Simulation summary

Q: What does harmonic transition-state theory on r2SCAN+rVV10//rev-vdW-DF2 give for the reaction CHCHCHCHCH* → CHCHCCHCH* + H* on Si-terminated C49-TiSi2(021) (axes a < c < b) (remark: the same calculation in rev-vdW-DF2 missed its lab check on barriers; the barrier may be too low, as DFT didn't follow the whole path)?
A: The log10(k$_1$/s⁻¹), forward step, T = 200 °C is 12.3, the log10(k$_1$/s⁻¹), forward step, T = 300 °C is 12.5, the log10(k$_1$/s⁻¹), forward step, T = 400 °C is 12.5 and the log10 of the site-normalized backward rate constant in s⁻¹ at unit coverages, 300 °C is 2.1.

Task: estimate the harmonic transition-state theory on rev-vdW-DF2 result for W–O bond scission in WO((CH$_3$)$_3$CN)* to form W((CH$_3$)$_3$CN)* and O* on W(110) (remark: this method missed its lab check on barriers; the saddle has no imaginary mode on a rigid slab; the barrier may be too low, as DFT didn't follow the whole path).
Answer: log10(k$_1$/s⁻¹), forward step, T = 200 °C 1.8, log10(k$_1$/s⁻¹), forward step, T = 300 °C 3.6 and log10(k$_1$/s⁻¹), forward step, T = 400 °C 4.9

Q: What does harmonic transition-state theory on r2SCAN+rVV10//rev-vdW-DF2 give for the dissociation of adsorbed C$_2$H$_5$ into adsorbed C$_2$H$_4$ and H on Pt(111) (remark: the same calculation in rev-vdW-DF2 missed its lab check on barriers)?
A: The log10(k$_1$/s⁻¹), forward step, T = 200 °C is 7.6, the log10(k$_1$/s⁻¹), forward step, T = 300 °C is 8.4, the log10(k$_1$/s⁻¹), forward step, T = 400 °C is 9.0 and the log10 of the site-normalized backward rate constant in s⁻¹ at unit coverages, 300 °C is 4.5.

Task: estimate the harmonic transition-state theory on rev-vdW-DF2 result for the reaction C6H6* → CHCHCHCHCHCH* on Ni(111) (remark: this method missed its lab check on barriers).
Answer: log10(k$_1$/s⁻¹), forward step, T = 200 °C 1.7, log10(k$_1$/s⁻¹), forward step, T = 300 °C 3.7, log10(k$_1$/s⁻¹), forward step, T = 400 °C 5.1, decadic logarithm of the backward rate coefficient in s⁻¹ at 300 °C 10.7 and log₁₀ of the surface reaction probability per collision from the gas phase at 300 °C 0.0

Task: estimate the harmonic transition-state theory on RPBE//rev-vdW-DF2 result for the conversion of adsorbed MoO(OH)Br$_2$ and adsorbed hydrogen into adsorbed MoOBr$_2$ and adsorbed H$_2$O on Mo(321) (remark: only an estimate, as no saddle converged; further bonds break past the saddle).
Answer: base-10 logarithm of the per-site forward rate constant in s⁻¹ at 200 °C and unit coverages 1.4, base-10 logarithm of the per-site forward rate constant in s⁻¹ at 300 °C and unit coverages 3.7 and base-10 logarithm of the per-site forward rate constant in s⁻¹ at 400 °C and unit coverages 5.3

Q: What does harmonic transition-state theory on optB88-vdW//rev-vdW-DF2 give for the dissociation of adsorbed HCO into adsorbed CH and O on Ir(111) (remark: the same calculation in rev-vdW-DF2 missed its lab check on barriers)?
A: The log10(k$_1$/s⁻¹), forward step, T = 200 °C is -2.4, the log10(k$_1$/s⁻¹), forward step, T = 300 °C is 0.2, the log10(k$_1$/s⁻¹), forward step, T = 400 °C is 2.1 and the log10 of the site-normalized backward rate constant in s⁻¹ at unit coverages, 300 °C is -1.6.

Task: estimate the harmonic transition-state theory on rev-vdW-DF2 result for the dissociation of adsorbed CHCHCHCCCHO into adsorbed CCHCHCCCHO and H on Rh(211) (remark: this method missed its lab check on barriers).
Answer: log10(k$_1$/s⁻¹), forward step, T = 200 °C 10.2, log10(k$_1$/s⁻¹), forward step, T = 300 °C 10.7, log10(k$_1$/s⁻¹), forward step, T = 400 °C 11.1 and log10 of the site-normalized backward rate constant in s⁻¹ at unit coverages, 300 °C 6.2

Q: What does harmonic transition-state theory on RPBE//rev-vdW-DF2 give for AlClF$_2$(ads) → AlF$_2$(ads) + Cl(ads) on Al-terminated γ-TiAl(110)?
A: The log10(k$_1$/s⁻¹), forward step, T = 200 °C is 7.9, the log10(k$_1$/s⁻¹), forward step, T = 300 °C is 8.8, the log10(k$_1$/s⁻¹), forward step, T = 400 °C is 9.4, the log10 of the site-normalized backward rate constant in s⁻¹ at unit coverages, 300 °C is 11.6 and the log₁₀ of the surface reaction probability per collision from the gas phase at 300 °C is 0.0.